## β-silicon nitride in P6$_3$/m, No. 176, Ti-on-Si substitution complexed with a N monovacancy (TiSi–VN), charge +1, on the N site with 3 Si at 1.73 Å, atom: Ti with 4 N at 1.86 to 2.76 Å, part of the defect
r²SCAN ΔSCF results
remark: such values missed their lab check, which had only other elements
initial-state term of ΔE$_B$(Ti 2p) (reference: Ti on the Si site, defect charge 0): 1.22 eV

## m-hafnia, Ti-on-Hf substitution complexed with an O interstitial ($\mathrm{Ti_{Hf}}$–$\mathrm{O_{i}}$), charge -2, on the O site with 3 Hf at 2.04 to 2.14 Å, atom: Ti with 7 O at 1.88 to 2.41 Å, part of the defect
r²SCAN ΔSCF results
remark: such values missed their lab check, which had only other elements
initial-state term of ΔE$_B$(Ti 2p) (reference: Ti on the Hf site, defect charge 0): -0.51 eV